| crystal | system | theory | remark | initial-state O 1s binding-energy shift (relative to its element's mean in the defect-free film) [eV] | initial-state O 1s binding-energy shift (relative to the same atom without the defect) [eV] |
|---|---|---|---|---|---|
| amorphous In-Zn oxide (In:Zn = 1:5) | O atom (bonded to 4 Zn; 2.52 Å from the defect) at an O vacancy holding two H (charge +2; as one H on metal and a hydroxyl; the missing O was bonded to 4 Zn; nearest metals Zn at 1.7 Å, Zn at 2.0 Å, Zn at 2.2 Å, Zn at 2.6 Å and In at 3.1 Å) | r2SCAN | not checked against measurements; a learned potential made the glass; includes a lasting rearrangement of the glass; without the cell's charged background, about 0.2 eV higher per unit of positive charge; with the core hole its sign may differ | 0.19 | 0.36 |
| a-InZnO (In:Zn = 1:2) | O atom (bonded to 2 In and 2 Zn; 2.79 Å from the defect) at an O vacancy with one H 2.6 Å away (charge -1; as H on metal; the missing O was bonded to 2 In and 1 Zn; the metals nearest to the vacant site are Zn at 1.7 Å, In at 1.7 Å, In at 1.9 Å, In at 3.2 Å and Zn at 3.7 Å) | r2SCAN | not checked against measurements; a learned potential made the glass; metals trap two of the electrons, and in HSE06 such forms are almost never as stable as charge +1; without the cell's charged background, about 0.2 eV higher per unit of positive charge; with the core hole its sign may differ | 0.24 | 0.06 |